Calculated properties

amorphous InGaZnO4 of low density (5.24 g/cm³), O atom (neighbours Zn at 1.93 Å (which has 3 O), In at 2.11 Å (5 O), In at 2.14 Å (5 O); 3.42 Å from the defect) at an O vacancy (charge +2; the missing O was bonded to 2 Ga and 1 Zn; nearest metals Ga at 2.2 Å, Zn at 2.3 Å, Ga at 2.6 Å, Zn at 3.0 Å and Ga at 3.3 Å), 1 eV broadening, energy scale calibrated to ZnO's measured peak; r²SCAN with half a core hole (remark: not checked against measurements; a learned potential made the glass; the structure isn't a minimum in HSE06; includes a lasting rearrangement of the glass); peak cross-section of the O K-edge absorption (1st of 4 peaks) 0.87 Mb; peak cross-section of the O K-edge absorption (2nd of 4 peaks) 0.69 Mb; peak cross-section of the O K-edge absorption (3rd of 4 peaks) 0.79 Mb; peak cross-section of the O K-edge absorption (4th of 4 peaks) 0.70 Mb
amorphous ternary oxide containing indium and gallium in a mole ratio of 1 to 2, O atom (neighbours Ga at 2.02 Å (which has 5 O), In at 2.07 Å (5 O), In at 2.11 Å (5 O), Ga at 2.20 Å (5 O); 2.73 Å from the defect) at an O vacancy (charge 0; the missing O was bonded to 2 In and 2 Ga; nearest metals Ga at 1.5 Å, In at 1.9 Å, In at 2.3 Å, Ga at 2.5 Å and Ga at 3.4 Å), 1 eV broadening, energy scale calibrated to ZnO's measured peak; r²SCAN with a full core hole (remark: not checked against measurements; a learned potential made the glass); peak cross-section of the O K-edge absorption (1st of 4 peaks) 0.89 Mb; peak cross-section of the O K-edge absorption (2nd of 4 peaks) 0.77 Mb; peak cross-section of the O K-edge absorption (3rd of 4 peaks) 0.86 Mb; peak cross-section of the O K-edge absorption (4th of 4 peaks) 0.47 Mb